Calculated properties

When monoclinic Na2Cr2TaSe6 in C2/m, monoclinic is calculated with r²SCAN, the VB effective density of states at 300 K is 1.3e+20 cm^-3, the ΔE to next VB (same spin) is 0.80 eV and the splitting between the highest spin-up and highest spin-down valence states is 0.88 eV. When monoclinic Fe(HF2)F2 in C2/c, monoclinic is calculated with r²SCAN+U+rVV10, the VB effective density of states at 300 K is 8e+20 cm^-3 and the ΔE to next VB (same spin) is 0.01 eV. We ran r²SCAN on monoclinic ytterbium selenite fluoride in P21/c, monoclinic and found that its VB effective density of states at 300 K is 1.2e+20 cm^-3, its ΔE to next VB (same spin) is 0.00 eV and its splitting between the highest spin-up and highest spin-down valence states is 0.12 eV. When rhombohedral RbPuTe2 in R-3m, rhombohedral is calculated with r²SCAN+rVV10, the VB effective density of states at 300 K is 4.8e+18 cm^-3, the ΔE to next VB (same spin) is 0.69 eV and the splitting between the highest spin-up and highest spin-down valence states is 1.09 eV. When orthorhombic Cs2CoCrS4 in Fddd, orthorhombic is calculated with r²SCAN+rVV10, the VB effective density of states at 300 K is 2e+20 cm^-3, the ΔE to next VB (same spin) is 0.00 eV and the splitting between the highest spin-up and highest spin-down valence states is 0.79 eV. We ran r²SCAN+U on triclinic CuMn2(PO4)3 in P-1, triclinic and found that its VB effective density of states at 300 K is 7.6e+20 cm^-3, its ΔE to next VB (same spin) is 0.09 eV and its splitting between the highest spin-up and highest spin-down valence states is 0.48 eV. When triclinic Cs2PaNp3O12 in P-1, triclinic is calculated with r²SCAN, the VB effective density of states at 300 K is 7.1e+20 cm^-3, the ΔE to next VB (same spin) is 0.30 eV and the splitting between the highest spin-up and highest spin-down valence states is 0.79 eV. We ran r²SCAN+rVV10 on monoclinic Ba2ThUS6 in P21/c, monoclinic and found that its VB effective density of states at 300 K is 6.1e+20 cm^-3, its ΔE to next VB (same spin) is 0.00 eV and its splitting between the highest spin-up and highest spin-down valence states is 1.40 eV.